Computed values

With LDA, we obtain for the (110) surface plane of LaOH (F-43m, no. 216) (11.9 Å film) (remark: doubtful: it includes the strain energy of another functional's geometry) a surface energy of 0.94 J/m2.

Calculations on Ba substituting for K (10-fold site) in K3PdH5 (P4/mbm) (1 in 12) with mTASK yield a calculated widest band gap in the vicinity of the Fermi level of 4.651 eV and a calculated energy gap between occupied and unoccupied states of 0.000 eV.

With r²SCAN, we obtain for the (110) surface of TaV4Mo5 (P4/mmm) (8.7 Å film) a calculated bandgap of 0.00 eV.

Calculations on Cr substituting for Mo (next to 2 Mo, 4 Nb and 2 Ti) in TiNb2Mo5 (I4/mmm) (20% Cr) with WC yield a DOS within ~0.4 eV of EF of 0.886 states/eV per atom.

With r²SCAN0, we obtain for V_N⁰ (site 1 of 4) in Sn3Si3N8 (C2, no. 5) (28-atom cell) a calculated energy gap between occupied and unoccupied states of 1.858 eV, a total magnetization of the cell of 0.999 Bohr magnetons and a largest single-site spin moment (m_max) of 0.143 Bohr magnetons.

Calculations on neutral vanadium on the lithium site in LiVN2 (I-42d, no. 122) (40-atom cell, from the pure elements) with PBEsol yield a defect formation enthalpy ΔHf of 0.37 eV.

Calculations on the (11-20) surface plane of MgCd2Zn2Se5 (R3m, no. 160) (6.2 Å film) with HSE03 yield an electron affinity of 3.65 eV.

Calculations on Ir_Rh in NbRhCu4 (F-43m, no. 216) (1 in 4) with OFR2 yield a DOS within ~0.4 eV of EF of 0.396 states/eV per atom.

With PBEsol, we obtain for the (110) surface of MgZrPdCu (F-43m) (9.1 Å film) a WF of 3.72 eV.

Calculations on a film, in (101) orientation, of Y3Rh2Sn (about 10 Å thick (on the ordered crystal's own axes), with Pt for the outermost Rh) with BLYP yield a DOS within ~0.2 eV of EF of 0.685 states/eV per atom.

Calculations on the (010) surface of PtNi2B (Cmcm) (8.3 Å film) with LDA (remark: doubtful: it includes the strain energy of another functional's geometry) yield a surface energy of 2.50 J/m2.

With HISS, we obtain for the (11-20) surface plane of RuCo3 (P-6m2, no. 187) (6.4 Å film) a DOS within ~0.2 eV of EF of 0.230 states/eV per atom, a spin polarization near the Fermi level of -11.22 % and a largest single-site spin moment (m_max) of 2.220 Bohr magnetons.